Computed values

r²SCAN+rVV10 run on C9H5FN2O3 (#14) finished: electrons per atom (filled shells, N 2p) = 2.5, band centre from the valence band top (filled shells, N 2p) = -5.11 eV, electrons per atom (filled shells, F 2p) = 5.3, band centre from the valence band top (filled shells, F 2p) = -5.51 eV
r²SCAN+rVV10 run on AlHS (Pnnm) finished: volume = 17.0 Å³ per atom
r²SCAN+U run on Rb2NpF7 (C2/c) finished: volume = 16.2 Å³ per atom
r2SCAN run on InCu2Pt5 (#55) finished: quadrupole coupling size (In) = 155 MHz, highest NQR line (In) = 25.8 MHz
HSE06 run on Au2SrTe2 (#141) finished: computed least direct gap = 1.92 eV, computed band gap with spin-orbit coupling = 1.80 eV, computed least direct gap with spin-orbit coupling = 1.80 eV
r²SCAN+rVV10 run on Ce(SO4)2·4H2O (Fddd) finished: bulk over shear modulus = 3.08, longitudinal sound speed = 5.17 km/s, transverse sound speed = 2.46 km/s, mean sound speed = 2.77 km/s, Debye temperature = 386 K, minimum lattice thermal conductivity = 1.2 W/(m K)
r2SCAN run on Th3AuC (Cmcm) finished: field gradient Vzz (C) = 0.22 ×10²¹ V/m², field gradient's asymmetry (C) = 0.75
r2SCAN run on ZnCuTi (#189) finished: magnetisation = 0.21 T, spin polarisation at Fermi level = 6 %
r²SCAN+rVV10 run on CdMgCaCl6 (#163) finished: field gradient Vzz (Ca) = -0.046 ×10²¹ V/m², field gradient's asymmetry (Ca) = 0.00, quadrupole coupling size (Ca) = 0.045 MHz, highest NQR line (Ca) = 0.010 MHz, field gradient Vzz (Mg) = -0.013 ×10²¹ V/m², field gradient's asymmetry (Mg) = 0.00
r2SCAN run on ZnY4Se3 (#221) finished: computed band gap = 0.00 eV
r2SCAN run on Co8Mg3La (#160) finished: mean Bader basin volume (La) = 19.9 Å³, mean Bader basin volume (Mg) = 5.9 Å³, mean Bader basin volume (Co) = 16.9 Å³
r2SCAN run on Cr8ZnCu3Se16 (#160) finished: states at the Fermi level = 0.36 per eV per atom
r2SCAN run on HfAm6O12 (#148) finished: mean Bader charge (Am) = 2.17 e, mean Bader charge (Hf) = 2.70 e, mean Bader charge (O) = -1.31 e
r²SCAN+rVV10 run on ordered ZnTe0.5Se0.5 (#115) finished: mean Bader charge (Zn) = 0.71 e, mean Bader charge (Te) = -0.60 e, mean Bader charge (Se) = -0.83 e
HSE06 run on Y2S3 (#15) finished: computed band gap = 2.67 eV; vs experimental value: Y2S3 (monoclinic, P21/m): band gap = 2.58 eV
r2SCAN run on SnLaSbO6 (#149) finished: shear modulus = 57.9 GPa, Young's modulus = 153 GPa, Poisson ratio = 0.32, density = 6.13 g/cm³, hydrostatic bulk modulus = 134 GPa, universal anisotropy index = 0.72